First-principles data

amorphous In-Zn-O with In:Zn = 5:1, 21 O atoms (those within 4 Å of the defect) at an O vacancy holding two H (charge 0; as two H on metals; the missing O was bonded to 2 In and 1 Zn; nearest metals Zn at 1.9 Å, In at 2.2 Å, In at 2.4 Å, Zn at 3.2 Å and In at 3.4 Å) | r²SCAN (remark: not checked against measurements; a learned potential made the glass; the structure isn't a minimum in HSE06) | mean initial-state O 1s binding-energy shift (relative to the same atoms without the defect) 0.04 eV
amorphous phase of In-Ga-Zn-O with 1:2:1 cation stoichiometry, 99 O atoms, sample 6, generated by quenching, no defect introduced | r²SCAN (remark: not checked against measurements; a learned potential made the glass) | mean initial-state O 1s binding-energy shift (of the 23 bonded to 1 In and 2 Ga, relative to the mean of all) -0.01 eV | mean initial-state O 1s binding-energy shift (of the 7 bonded to 1 In, 2 Ga and 1 Zn, relative to the mean of all) 0.34 eV | mean initial-state O 1s binding-energy shift (of the 16 bonded to 1 In, 1 Ga and 1 Zn, relative to the mean of all) -0.18 eV | mean initial-state O 1s binding-energy shift (of the 5 bonded to 1 In, 1 Ga and 2 Zn, relative to the mean of all) 0.32 eV
amorphous In-Zn-O with In:Zn = 1:1, 10 O atoms (those within 4 Å of the defect) at an O vacancy holding one H (charge +1; as H on metal; the missing O was bonded to 1 In and 2 Zn; nearest metals Zn at 1.8 Å, Zn at 1.9 Å, In at 2.4 Å, In at 3.4 Å and Zn at 3.5 Å) | r²SCAN (remark: not checked against measurements; a learned potential made the glass; without the cell's charged background, about 0.2 eV higher per unit of positive charge) | mean initial-state O 1s binding-energy shift (relative to the same atoms without the defect) 0.06 eV
amorphous Ga-Zn oxide (Ga:Zn = 2:1), 10 O atoms (those within 4 Å of the defect) at interstitial H (charge -1; as H on metal; nearest metals Ga at 1.6 Å, Ga at 2.7 Å, Zn at 3.0 Å, Zn at 3.0 Å and Ga at 3.1 Å) | r²SCAN (remark: not checked against measurements; a learned potential made the glass; usually not the lowest form at this charge; without the cell's charged background, about 0.2 eV higher per unit of positive charge) | mean initial-state O 1s binding-energy shift (relative to the same atoms without the defect) -0.03 eV
amorphous In-Ga-Zn oxide (In:Ga:Zn = 1:3:2), 16 non-hydroxyl O atoms (those within 4 Å of the defect) at interstitial H (charge +1; as a hydroxyl; nearest metals Ga at 2.4 Å, Ga at 2.5 Å, Ga at 2.5 Å, Zn at 2.6 Å and In at 3.1 Å) | r²SCAN (remark: not checked against measurements; a learned potential made the glass; without the cell's charged background, about 0.2 eV higher per unit of positive charge) | mean initial-state O 1s binding-energy shift (relative to the same atoms without the defect) 0.26 eV
amorphous Ga-Zn oxide (Ga:Zn = 1:1), 10 non-hydroxyl O atoms (those within 4 Å of the defect) at interstitial H (charge -1; as a hydroxyl; nearest metals Zn at 2.2 Å, Ga at 2.5 Å, Zn at 2.5 Å, Zn at 2.7 Å and Ga at 3.0 Å) | r²SCAN (remark: not checked against measurements; a learned potential made the glass; metals trap two of the electrons; without the cell's charged background, about 0.2 eV higher per unit of positive charge) | mean initial-state O 1s binding-energy shift (relative to the same atoms without the defect) -0.20 eV
amorphous In-Zn-O with In:Zn = 1:2, 13 O atoms (those within 4 Å of the defect) at an O vacancy (charge 0; the missing O was bonded to 2 In and 2 Zn; nearest metals In at 1.5 Å, Zn at 1.9 Å, Zn at 2.4 Å, In at 2.5 Å and Zn at 2.9 Å) | r²SCAN (remark: not checked against measurements; a learned potential made the glass; includes a lasting rearrangement of the glass) | mean initial-state O 1s binding-energy shift (relative to the same atoms without the defect) 0.11 eV
amorphous In-Ga-O with In:Ga = 1:5, 15 non-hydroxyl O atoms (those within 4 Å of the defect) at interstitial H (charge -1; as a hydroxyl; nearest metals Ga at 2.5 Å, Ga at 2.6 Å, Ga at 2.8 Å, Ga at 3.0 Å and Ga at 3.2 Å) | r²SCAN (remark: not checked against measurements; a learned potential made the glass; metals trap two of the electrons, and in HSE06 such forms are almost never as stable as charge +1; includes a lasting rearrangement of the glass; without the cell's charged background, about 0.2 eV higher per unit of positive charge) | mean initial-state O 1s binding-energy shift (relative to the same atoms without the defect) -0.09 eV
amorphous In-Ga oxide (In:Ga = 3:1), 13 O atoms (those within 4 Å of the defect) at an O vacancy (charge 0; the missing O was bonded to 4 In; nearest metals In at 1.7 Å, In at 2.2 Å, In at 2.4 Å, In at 2.8 Å and In at 3.3 Å) | r²SCAN (remark: not checked against measurements; a learned potential made the glass; it may ionize in a larger cell) | mean initial-state O 1s binding-energy shift (relative to the same atoms without the defect) 0.07 eV
amorphous In-Ga-O with In:Ga = 1:2, 11 non-hydroxyl O atoms (those within 4 Å of the defect) at interstitial H (charge +1; as a hydroxyl; nearest metals Ga at 2.3 Å, In at 2.6 Å, In at 2.6 Å, Ga at 2.7 Å and Ga at 2.7 Å) | r²SCAN (remark: not checked against measurements; a learned potential made the glass; without the cell's charged background, about 0.2 eV higher per unit of positive charge) | mean initial-state O 1s binding-energy shift (relative to the same atoms without the defect) 0.08 eV
amorphous In-Ga-Zn oxide (In:Ga:Zn = 2:3:1), 13 O atoms (those within 4 Å of the defect) at an O vacancy (charge +2; the missing O was bonded to 1 In, 2 Ga and 1 Zn; nearest metals Zn at 2.2 Å, Ga at 2.3 Å, Ga at 2.3 Å, In at 2.5 Å and Ga at 3.3 Å) | r²SCAN (remark: not checked against measurements; a learned potential made the glass; includes a lasting rearrangement of the glass; without the cell's charged background, about 0.2 eV higher per unit of positive charge) | mean initial-state O 1s binding-energy shift (relative to the same atoms without the defect) 0.23 eV
amorphous In-Zn-O with In:Zn = 1:5, 12 non-hydroxyl O atoms (those within 4 Å of the defect) at interstitial H (charge -1; as a hydroxyl; nearest metals Zn at 2.3 Å, Zn at 2.3 Å, Zn at 2.6 Å, In at 2.6 Å and In at 2.6 Å) | r²SCAN (remark: not checked against measurements; a learned potential made the glass; metals trap two of the electrons, and in HSE06 such forms are almost never as stable as charge +1; without the cell's charged background, about 0.2 eV higher per unit of positive charge) | mean initial-state O 1s binding-energy shift (relative to the same atoms without the defect) 0.03 eV
amorphous In-Ga-O with In:Ga = 1:1, 11 O atoms (those within 4 Å of the defect) at an O vacancy holding one H (charge +1; as H on metal; the missing O was bonded to 2 In and 1 Ga; nearest metals Ga at 1.7 Å, In at 2.2 Å, In at 2.3 Å, In at 3.6 Å and In at 3.7 Å) | r²SCAN (remark: not checked against measurements; a learned potential made the glass; without the cell's charged background, about 0.2 eV higher per unit of positive charge) | mean initial-state O 1s binding-energy shift (relative to the same atoms without the defect) 0.13 eV
amorphous phase of In-Ga-Zn-O with 3:1:1 cation stoichiometry, 98 O atoms, sample 5, generated by quenching, no defect introduced | r²SCAN (remark: not checked against measurements; a learned potential made the glass) | mean initial-state O 1s binding-energy shift (of the 20 bonded to 2 In and 1 Ga, relative to the mean of all) -0.07 eV | mean initial-state O 1s binding-energy shift (of the 4 bonded to 2 In and 2 Ga, relative to the mean of all) 0.35 eV | mean initial-state O 1s binding-energy shift (of the 6 bonded to 2 In, 1 Ga and 1 Zn, relative to the mean of all) 0.23 eV | mean initial-state O 1s binding-energy shift (of the 5 bonded to 2 In and 1 Zn, relative to the mean of all) -0.09 eV | mean initial-state O 1s binding-energy shift (of the 5 bonded to 2 In and 2 Zn, relative to the mean of all) -0.01 eV | mean initial-state O 1s binding-energy shift (of the 13 bonded to 3 In, relative to the mean of all) -0.28 eV
amorphous In-Ga-O with In:Ga = 2:1, 13 O atoms (those within 4 Å of the defect) at an O vacancy (charge +2; the missing O was bonded to 2 In and 1 Ga; nearest metals Ga at 2.0 Å, In at 2.3 Å, In at 2.6 Å, Ga at 2.9 Å and Ga at 3.7 Å) | r²SCAN (remark: not checked against measurements; a learned potential made the glass; without the cell's charged background, about 0.2 eV higher per unit of positive charge) | mean initial-state O 1s binding-energy shift (relative to the same atoms without the defect) 0.24 eV
amorphous phase of In-Ga-Zn-O with 1:4:1 cation stoichiometry, 10 O atoms (those within 4 Å of the defect) at an O vacancy (charge 0; the missing O was bonded to 2 Ga and 1 Zn; nearest metals Zn at 1.3 Å, Ga at 1.5 Å, Ga at 2.9 Å, Ga at 3.2 Å and Ga at 3.3 Å) | r²SCAN (remark: not checked against measurements; a learned potential made the glass) | mean initial-state O 1s binding-energy shift (relative to the same atoms without the defect) -0.15 eV
orthorhombic HfO2(100) on amorphous Al2O3, model's 5 O atoms bonded to two Al and two Hf in the amorphous Al2O3 in a stack | PBEsol on HSE06 geometries (remark: atoms' shifts narrowly missed their lab check; one small model of the interface) | mean initial-state O 1s binding-energy shift (relative to the mean line inside the amorphous Al2O3) 0.25 eV | lowest initial-state O 1s binding-energy shift (relative to the mean line inside the amorphous Al2O3) 0.04 eV | highest initial-state O 1s binding-energy shift (relative to the mean line inside the amorphous Al2O3) 0.67 eV
amorphous Ga-Zn-O with Ga:Zn = 5:1, 12 non-hydroxyl O atoms (those within 4 Å of the defect) at interstitial H (charge +1; as a hydroxyl; nearest metals Ga at 2.4 Å, Ga at 2.5 Å, Ga at 2.9 Å, Ga at 3.1 Å and Zn at 3.3 Å) | r²SCAN (remark: not checked against measurements; a learned potential made the glass; without the cell's charged background, about 0.2 eV higher per unit of positive charge) | mean initial-state O 1s binding-energy shift (relative to the same atoms without the defect) 0.12 eV
amorphous In2O3, 12 non-hydroxyl O atoms (those within 4 Å of the defect) at interstitial H (charge -1; as a hydroxyl; nearest metals In at 2.6 Å, In at 2.7 Å, In at 2.7 Å, In at 2.7 Å and In at 2.9 Å) | r²SCAN (remark: not checked against measurements; a learned potential made the glass; it may ionize in a larger cell; metals trap two of the electrons, and in HSE06 such forms are almost never as stable as charge +1; without the cell's charged background, about 0.2 eV higher per unit of positive charge) | mean initial-state O 1s binding-energy shift (relative to the same atoms without the defect) 0.01 eV
amorphous phase of In-Ga-Zn-O with 2:1:1 cation stoichiometry, 14 O atoms (those within 4 Å of the defect) at interstitial H (charge -1; as H on metal; nearest metals In at 1.8 Å, In at 1.9 Å, Zn at 2.7 Å, Zn at 3.0 Å and In at 3.2 Å) | r²SCAN (remark: not checked against measurements; a learned potential made the glass; usually not the lowest form at this charge; without the cell's charged background, about 0.2 eV higher per unit of positive charge) | mean initial-state O 1s binding-energy shift (relative to the same atoms without the defect) 0.01 eV
amorphous phase of In-Ga-Zn-O with 2:1:3 cation stoichiometry, 11 O atoms (those within 4 Å of the defect) at an O vacancy (charge +2; the missing O was bonded to 3 In and 1 Ga; nearest metals In at 2.2 Å, In at 2.3 Å, In at 2.5 Å, Ga at 2.6 Å and Ga at 3.1 Å) | r²SCAN (remark: not checked against measurements; a learned potential made the glass; without the cell's charged background, about 0.2 eV higher per unit of positive charge) | mean initial-state O 1s binding-energy shift (relative to the same atoms without the defect) 0.05 eV
reduced-density amorphous InGaZnO<sub>4</sub> (ρ = 5.24 g cm⁻³), 16 O atoms (those within 4 Å of the defect) at an O vacancy with one H 2.8 Å away (charge -1; as H on metal; the missing O was bonded to 2 Ga and 2 Zn; the metals nearest to the vacant site are Ga at 1.5 Å, Ga at 1.6 Å, Zn at 2.5 Å, Zn at 2.8 Å and Ga at 3.6 Å) | r²SCAN (remark: not checked against measurements; a learned potential made the glass; metals trap two of the electrons, and in HSE06 such forms are almost never as stable as charge +1; without the cell's charged background, about 0.2 eV higher per unit of positive charge) | mean initial-state O 1s binding-energy shift (relative to the same atoms without the defect) -0.17 eV
amorphous Ga-Zn oxide (Ga:Zn = 1:2), 13 non-hydroxyl O atoms (those within 4 Å of the defect) at interstitial H (charge -1; as a hydroxyl; nearest metals Zn at 2.4 Å, Zn at 2.4 Å, Zn at 2.4 Å, Zn at 2.7 Å and Ga at 2.9 Å) | r²SCAN (remark: not checked against measurements; a learned potential made the glass; it may ionize in a larger cell; metals trap two of the electrons, and in HSE06 such forms are almost never as stable as charge +1; includes a lasting rearrangement of the glass; without the cell's charged background, about 0.2 eV higher per unit of positive charge) | mean initial-state O 1s binding-energy shift (relative to the same atoms without the defect) -0.01 eV
amorphous In-Ga-Zn oxide (In:Ga:Zn = 1:3:6), 11 non-hydroxyl O atoms (those within 4 Å of the defect) at interstitial H (charge +1; as a hydroxyl; nearest metals Zn at 2.3 Å, Zn at 2.4 Å, Zn at 2.8 Å, Zn at 2.9 Å and In at 2.9 Å) | r²SCAN (remark: not checked against measurements; a learned potential made the glass; without the cell's charged background, about 0.2 eV higher per unit of positive charge) | mean initial-state O 1s binding-energy shift (relative to the same atoms without the defect) 0.12 eV
amorphous In-Zn-O with In:Zn = 2:1, 10 O atoms (those within 4 Å of the defect) at an O vacancy (charge 0; the missing O was bonded to 3 In and 1 Zn; nearest metals In at 1.6 Å, Zn at 1.8 Å, In at 2.0 Å, In at 2.9 Å and In at 3.7 Å) | r²SCAN (remark: not checked against measurements; a learned potential made the glass; includes a lasting rearrangement of the glass) | mean initial-state O 1s binding-energy shift (relative to the same atoms without the defect) 0.20 eV